When tetragonal (P42/nmc) ZrO2 with Sc on 12.5% of the cation sites and W on 6.25% of the cation sites (stress-free, one quasi-random Zr26Sc4W2O64 cell) is calculated with r2SCAN+rVV10, the Sc effective coordination number is 6.3, the mean bond length of scandium atoms is 2.157 Å, the Zr effective coordination number is 6.6, the mean bond length of zirconium atoms is 2.150 Å, the W effective coordination number is 5.0 and the mean bond length of tungsten atoms is 1.875 Å. We ran r2SCAN+rVV10 on antipolar o-HfO₂ (Pbca) with 12.5% of cation sites occupied by Sc and 6.25% by W (stress-free, one quasi-random Hf26Sc4W2O64 cell) and found that its Sc effective coordination number is 6.8, its mean bond length of scandium atoms is 2.160 Å, its Hf effective coordination number is 6.7, its mean bond length of hafnium atoms is 2.128 Å, its W effective coordination number is 6.4 and its mean bond length of tungsten atoms is 1.972 Å.